Simulation summary

* L21 AlFeCo2, platinum incorporated on the iron sublattice, 1/8 substitution: r2SCAN near-Fermi-level density of states (DOS, window half-width ≈ 0.4 eV) 0.380 states/eV per atom, spin polarization near the Fermi level -5.13 %, net magnetic moment of the simulation cell (spin only) 38.07 μB, largest atomic spin magnetic moment 2.889 μB
* TiAu2Cu (P4/mmm), (110) surface, 8.4 Å film: HSE06 near-Fermi-level density of states (DOS, window half-width ≈ 0.2 eV) 0.421 states/eV per atom, spin polarization near the Fermi level 18.92 %, largest atomic spin magnetic moment 1.171 μB
* RuLi3O4 (P2/c), neutral missing lithium atom (site 1 of 3), 32 atoms/cell: r2SCAN theoretical energy separation between the highest filled and lowest empty states 0.174 eV
* Cd3Zn2S3Te2 (I-4m2): PBEsol theoretical band-gap energy 0.55 eV
* VScSb (Pnma): MACE-MPA-0 (machine-learned potential) (remark: without LO-TO splitting) highest Γ-point phonon frequency 202 cm⁻¹
* MgZnSiO4 (Pmc21), Cu substituting for Mg, 1 in 4: DD-r²SCANH (remark: doubtful) theoretical widest band gap in the vicinity of the Fermi level 5.807 eV
* Si3Ge2Sn (Cm), (010) surface, 6.0 Å film, hydrogen-capped: PBEsol ionization potential 4.66 eV
* Y2ScN3 (Cmc21), neutral Cu interstitial, 36-atom cell, from the pure elements: PBEsol defect formation enthalpy ΔHf 2.57 eV